formula	case	functional	remark	result
gaseous CH3CH2C(O)CHCHCCH	10 Pa in 100 Pa of N2	unimolecular rate theory on PBE0-D3(BJ)	the same calculation in ωB97M-V missed its lab check on main-group rates; faster routes may be missing	log10 of the upper limit to the total single-step unimolecular decomposition rate in s⁻¹ at 100 °C -21.2; log10 of the upper limit to the total single-step unimolecular decomposition rate in s⁻¹ at 200 °C -12.3; log10 of the upper limit to the total single-step unimolecular decomposition rate in s⁻¹ at 300 °C -6.5; log10 of the upper limit to the total single-step unimolecular decomposition rate in s⁻¹ at 400 °C -2.5; conservative (lower-bound) decomposition temperature, total one-step unimolecular rate of 0.01 s⁻¹ 415 °C
bare W(110) versus amorphous Si3N4 with 4.3 NH2 and 4.3 NH per nm²	initial uptake of MoCl5 after the inhibitor 1,2,4-triazole (100 Pa; a full layer wherever it stays), precursor at 10 Pa	transition-state theory on rev-vdW-DF2//r2SCAN+rVV10 (no better than guessing on published processes)	this method missed its lab check on sticking probabilities; first steps on ideal surfaces, not a film's selectivity; one patch of a glass that a learned potential made; the limits are for a further step that takes 1 s or no time; the slab has a lower form; this approach missed its lab check on selectivity; uptake on Si3N4 may be too high; uptake on W(110) may be too high	minimum log10 ratio of the uptake rate on W(110) to that on Si₃N₄ at 550 °C 12.6; upper limit of log10 of the uptake rate on W(110) over that on Si₃N₄ at 550 °C 16.0
gas-phase reaction HfF4 + H2S → HfF3(SH) + HF	-	transition-state theory on CCSD(T)//PBE0-D3(BJ)	not checked against measurements; the saddle lies below the separated products; the barrier from the reactants' complex may be much higher	log10 of the reaction frequency per molecule (s⁻¹) in 100 Pa of co-reactant at 200 °C -3.5; log10 of the reaction frequency per molecule (s⁻¹) in 100 Pa of co-reactant at 300 °C -2.3; log10 of the reaction frequency per molecule (s⁻¹) in 100 Pa of co-reactant at 400 °C -1.4
gaseous AlBr3(OMe2)	name: tribromo(dimethyl ether)aluminium	binary-encounter-Bethe (BEB) theory on Hartree-Fock orbitals with an ωB97M-V threshold	not checked against measurements	electron-impact total ionization cross section (TICS) at 100 eV 19.9 Å²; electron-impact total ionization cross section (TICS) at 200 eV 15.2 Å²; electron-impact total ionization cross section (TICS) at 500 eV 8.72 Å²; electron-impact total ionization cross section (TICS) at 1000 eV 5.23 Å²
Si(100)-(2×1), with one Cl on each dimer atom	etch step (*Si)SiCl3 + Cl(g) → *Si• + SiCl4(g) (Cl• breaking the last Si-Si back bond; once the site has reacted with 2 Cl2), 1.18 nm² cell	HSE06-D3(BJ)//r2SCAN+rVV10 with a CCSD(T) cluster correction	this method missed its lab check on barriers; includes the strain of a crowded layer; semilocal DFT tends to lower or remove radicals' barriers	reaction barrier with respect to the adsorbed reactant 0.62 eV
non-crystalline InGaZnO₄ formed by cooling at 270 kelvin per picosecond	O atom (bonded to 2 In and 1 Zn; 2.90 Å from the defect) (the lower in coupling of 2 such) at an O vacancy (charge 0; the missing O was bonded to 1 In, 2 Ga and 1 Zn; nearest metals In at 1.2 Å, Ga at 1.7 Å, Ga at 2.3 Å, Zn at 2.6 Å and In at 3.6 Å)	LAK on r2SCAN geometries	such values missed their lab check; a learned potential made the glass	C_Q (e²qQ/h) of ¹⁷O 4.18 MHz
an isolated pair of neutral H and Pt atoms	lowest electronic state found, spin-unrestricted	scalar-relativistic r2SCAN	-	expectation value of the S² operator with the atoms 0.3 Å apart 0.75; expectation value of the S² operator with the atoms 0.35 Å apart 0.75; expectation value of the S² operator with the atoms 0.4 Å apart 0.75; expectation value of the S² operator with the atoms 0.45 Å apart 0.75; expectation value of the S² operator with the atoms 0.5 Å apart 0.75; expectation value of the S² operator with the atoms 0.6 Å apart 0.75
w-CoO(0001) with a bridging OH density of 5.7 × 10¹⁴ cm⁻² (Co native oxide model)	reaction [C5H7O2]* + MoCl5 → Cl* + [C5H7O2]MoCl4* at a full inhibitor layer of acetylacetone (enol) (bound by Hacac + OH* → C5H7O2* + H2O; 2.8 per nm²), lateral cell area 1.40 nm², under 10 Pa of gas	transition-state theory on HSE06-D3(BJ)//r2SCAN+rVV10	not checked against measurements; from a constrained structure, not a true saddle; its electronic state is in doubt; with estimated vibrations	log10 of the rate constant from the adsorbed state in s⁻¹ at 400 °C -17.0
α-Si₃N₄	hydrogen atom occupying a nitrogen lattice site (H_N), 2a site, 3-fold coordinated by Si, average neighbour distance 1.73 Å, at the chemical potentials giving the lowest formation energy, μ_H = -0.71 eV and μ_N = -2.23 eV referenced to the elements	r2SCAN with HSE06 band edges	an unsure finite-size correction; not checked against measurements	ΔE_f(q = -3) with the Fermi energy at the VBM 18.46 eV; ΔE_f(q = -4) with the Fermi energy at the VBM 24.18 eV
antipolar orthorhombic HfO₂ (Pbca) with 3.12 cat.% La, 3.12 cat.% Gd and charge-compensating oxygen vacancies (1.56% of O sites)	zero pressure, one Hf₃₀LaGdO₆₃ SQS	DFT-LDA	not checked against measurements	shortest pseudocubic lattice parameter 4.968 Å; middle pseudocubic lattice parameter 5.036 Å; pseudocubic long-axis length 5.199 Å
gas-phase dissociative ionization e⁻ + TiMeCl3 → TiMeCl2⁺ + Cl + 2 e⁻	-	r2SCAN-D4//ωB97X-D3(BJ)	not checked against measurements	thermochemical onset at 0 K 12.47 eV
the reaction SiCl2N(C(CH3)(NCH(CH3)2))(CH(CH3)2)* → SiClN(C(CH3)(NCH(CH3)2))(CH(CH3)2)* + Cl* on Co/Si-terminated CoSi(100)	-	RPBE//rev-vdW-DF2	not checked against measurements	reaction energy relative to isolated adsorbed species, without coadsorbate interactions -0.04 eV